{"compound": "gas-phase reaction SiH3OCH3 → SiH2OCH3 + H", "method": "a collision-limit estimate on r2SCAN-D4//PBE0-D3(BJ) with Lindemann falloff", "remark": "not checked against measurements", "upper bound on the rate constant as log10(k/s⁻¹), 300 °C, 100 Pa N2": -16.4}
{"compound": "gas-phase reaction Zn(C2H5)(acac) → Zn(C2H5)(CH3) + CH3C(O)CHCO", "system": "acac: acetylacetonate", "method": "transition-state theory on r2SCAN-D4//PBE0-D3(BJ) with Lindemann falloff", "remark": "the same calculation in ωB97M-V missed its lab check on main-group rates; the saddle lies below the separated products; a bond opens before this saddle, over an unknown barrier", "upper bound on the rate constant as log10(k/s⁻¹), 300 °C, 100 Pa N2": -6.7}
{"compound": "the gas-phase reaction AlH2F → AlH2 + F", "method": "a collision-limit estimate on CCSD(T)//PBE0-D3(BJ) with Lindemann falloff", "remark": "not checked against measurements", "upper bound on the rate constant as log10(k/s⁻¹), 300 °C, 100 Pa N2": -46.9}
{"compound": "gas-phase reaction SiH3OCH(CH2N(CH3)2)(CH3) → SiH3OCH(CH2NCH3)(CH3) + CH3", "method": "a collision-limit estimate on r2SCAN-D4//PBE0-D3(BJ) with Lindemann falloff", "remark": "not checked against measurements", "upper bound on the rate constant as log10(k/s⁻¹), 300 °C, 100 Pa N2": -6.5}
{"compound": "gas-phase reaction Ti(N(CH3)2)2Cl2 → Ti(N(CH3)2)2Cl + Cl", "method": "a collision-limit estimate on ωB97M-V//PBE0-D3(BJ) with Lindemann falloff", "remark": "not checked against measurements", "upper bound on the rate constant as log10(k/s⁻¹), 300 °C, 100 Pa N2": -21.7}
{"compound": "gas-phase reaction BHI2 → BI2 + H", "method": "a collision-limit estimate on PBE0-D3(BJ) with Lindemann falloff", "remark": "not checked against measurements", "upper bound on the rate constant as log10(k/s⁻¹), 300 °C, 100 Pa N2": -24.1}
{"compound": "the gas-phase reaction SiI(CH3)3 → SiI(CH3)2 + CH3", "method": "a collision-limit estimate on CCSD(T)//PBE0-D3(BJ) with Lindemann falloff", "remark": "not checked against measurements", "upper bound on the rate constant as log10(k/s⁻¹), 300 °C, 100 Pa N2": -15.4}
{"compound": "gas-phase reaction Ru(tmm)(CO)3 → Ru(tmm)(CO)2 + CO", "system": "tmm: trimethylenemethane", "method": "a collision-limit estimate on CCSD(T)//PBE0-D3(BJ) with Lindemann falloff", "remark": "not checked against measurements", "upper bound on the rate constant as log10(k/s⁻¹), 300 °C, 100 Pa N2": 2.0}
{"compound": "the gas-phase reaction Al(Me-amd)(CH3)2 → Al(Me-amd)(CH3) + CH3", "system": "Me-amd: N,N'-dimethylacetamidinate", "method": "a collision-limit estimate on ωB97M(2)//PBE0-D3(BJ) with Lindemann falloff", "remark": "not checked against measurements", "upper bound on the rate constant as log10(k/s⁻¹), 300 °C, 100 Pa N2": -14.5}
{"compound": "gas-phase reaction TaI5 → TaI4 + I", "method": "a collision-limit estimate on PBE0-D3(BJ) with Lindemann falloff", "remark": "not checked against measurements", "upper bound on the rate constant as log10(k/s⁻¹), 300 °C, 100 Pa N2": -0.6}
{"compound": "gas-phase reaction SiBr3CH3 → SiBr3 + CH3", "method": "a collision-limit estimate on r2SCAN-D4//PBE0-D3(BJ) with Lindemann falloff", "remark": "not checked against measurements", "upper bound on the rate constant as log10(k/s⁻¹), 300 °C, 100 Pa N2": -12.7}
{"compound": "gas-phase reaction SiH3N(C(CH3)(NCH(CH3)2))(CH(CH3)2) → HiPr-amd + SiH2", "system": "HiPr-amd: N,N'-diisopropylacetamidine", "method": "transition-state theory on ωB97M-V//PBE0-D3(BJ) with Lindemann falloff", "remark": "this method missed its lab check on main-group rates; the saddle lies below the separated products", "upper bound on the rate constant as log10(k/s⁻¹), 300 °C, 100 Pa N2": -5.0}
{"compound": "gas-phase reaction AlCl → Al + Cl", "method": "a collision-limit estimate on r2SCAN-D4//PBE0-D3(BJ) with Lindemann falloff", "remark": "not checked against measurements", "upper bound on the rate constant as log10(k/s⁻¹), 300 °C, 100 Pa N2": -38.5}
{"compound": "the gas-phase reaction SiBr3Cl → SiBr2Cl + Br", "method": "a collision-limit estimate on CCSD(T)//PBE0-D3(BJ) with Lindemann falloff", "remark": "not checked against measurements", "upper bound on the rate constant as log10(k/s⁻¹), 300 °C, 100 Pa N2": -17.5}
{"compound": "gas-phase reaction Ni(EtCp)2 → Ni(EtCp)(CH3) + cyclo[C(CH2)CHCHCHCH]", "method": "transition-state theory on PBE0-D3(BJ) with Lindemann falloff", "remark": "the same calculation in ωB97M-V missed its lab check on main-group rates; a bond opens before this saddle, over an unknown barrier", "upper bound on the rate constant as log10(k/s⁻¹), 300 °C, 100 Pa N2": -11.3}
{"compound": "gas-phase reaction Sc(Me-amd)3 → Sc(Me-amd)2(CH3) + CH3NCNCH3", "system": "Me-amd: N,N'-dimethylacetamidinate", "method": "transition-state theory on ωB97M(2)//PBE0-D3(BJ) with Lindemann falloff", "remark": "the same calculation in ωB97M-V missed its lab check on main-group rates; the saddle lies below the separated products; a bond opens before this saddle, over an unknown barrier", "upper bound on the rate constant as log10(k/s⁻¹), 300 °C, 100 Pa N2": -9.5}